First-principles data

Crystal, Case, Theory, Remark, Initial-state Si 2p binding-energy shift from the perfect crystal (mean over 2 atoms 3.6 Å from the defect's centre) [eV], Initial-state Si 2p binding-energy shift from the perfect crystal (mean over 2 atoms 3.8 Å from the defect's centre) [eV], "Initial-state Si 2p binding-energy shift from the perfect crystal (one atom 4.0 Å from the defect's centre, the lower in value of 2 sorts there) [eV]", "Initial-state Si 2p binding-energy shift from the perfect crystal (one atom 4.0 Å from the defect's centre, the higher in value of 2 sorts there) [eV]", Initial-state Si 2p binding-energy shift from the perfect crystal (mean over 2 atoms 4.1 Å from the defect's centre) [eV], Initial-state Si 2p binding-energy shift from the perfect crystal (one atom 4.8 Å from the defect's centre) [eV]
c-Si, "As_{i} center, q = +1", DFT (r2SCAN), such values missed their lab check; one k-point can split like atoms by about 0.3 eV; the frozen core may make Si's shifts 10 to 20% too large, 0.30, 0.25, 0.27, 0.50, 0.42, 0.43